Calculated properties

r2SCAN predicts that Sm3MnPO3Te (No. 129) has a density of 6.97 g/cm³ and an E_hull (compound itself excluded from the hull) of -44 meV per atom.
HSE06 gives Li2Mg2Mn3As4 (No. 121) a theoretical energy band gap of 1.75 eV.
r2SCAN+U gives CoFe4GaO8 (R3m) a maximum magnetic moment on an individual atom of 3.95 μB, a magnetisation μ0M of 1.24 T and a ferromagnetic stabilization energy relative to the lowest competing magnetic order of -62 meV per magnetic atom.
HSE06, on r2SCAN+rVV10's cells gives Tl6PbI10 (P-31c) a HSE06 band gap volume deformation potential of 4.08 eV and a pressure derivative of the HSE06 energy gap of -209.0 meV per GPa.